Within HSE06, a Si dangling bond (backed by two C and one N) near the interface of nitrided SiO2 on 4H-SiC(11-20) (0.6 Å into the 4H-SiC from interface 1, total charge 0, reaction: Si• + H2 → Si-H + H) (remark: one path at one site in one model; this method missed its lab check) is found to have a relative energy of the initial state (zero: separated neutral dangling bond and H$_{2}$ gas molecule) of 0.22 eV, a saddle-point energy relative to the neutral dangling bond and H$_{2}$ at infinite separation of 0.79 eV, a formation energy of the final state from the neutral dangling bond and gas-phase H$_{2}$ of 0.76 eV and an E(separated products) − E(separated reactants) of 0.59 eV.

a Si₂Ge-back-bonded Ge dangling bond near the interface of SiO$_{2}$ with strain-free Si$_{0.75}$Ge$_{0.25}$(001) (1.4 Å into the Si0.75Ge0.25 from interface 1, total charge 0, reaction: Ge• + H2 → Ge-H + H) was studied in r2SCAN+rVV10 (remark: one path at one site in one model; the released atom ends up bonded, not free; the reactants have a lower arrangement; the same calculation in HSE06 missed its lab check), where its relative energy of the initial state (zero: separated neutral dangling bond and H$_{2}$ gas molecule) equals 0.17 eV.

a Si dangling bond back-bonded to three N atoms near the interface of Si$_{3}$N$_{4}$ on the polar faces of Al$_{0.25}$Ga$_{0.75}$N (1.0 Å into the amorphous Si3N4 from interface 2, the N face, (000-1), of Al0.25Ga0.75N against Si3N4, total charge 0, reaction: Si• + H2 → Si-H + H) was studied in r2SCAN (remark: one path at one site in one model; not checked against measurements), where its relative energy of the initial state (zero: separated neutral dangling bond and H$_{2}$ gas molecule) equals 0.12 eV, its saddle-point energy relative to the neutral dangling bond and H$_{2}$ at infinite separation equals 0.69 eV and its E(separated products) − E(separated reactants) equals 0.71 eV.

a threefold-coordinated N with a dangling bond (bonded to three Ga) near Si$_{3}$N$_{4}$/GaN interfaces on polar GaN faces (0.9 Å into the GaN from interface 2, the N face, (000-1), of GaN against Si3N4, total charge 0, reaction: N• + H2 → N-H + H) was studied in r2SCAN+rVV10 (remark: one path at one site in one model; the released atom ends up bonded, not free; the start is hardly a minimum; not checked against measurements), where its relative energy of the initial state (zero: separated neutral dangling bond and H$_{2}$ gas molecule) equals 0.67 eV.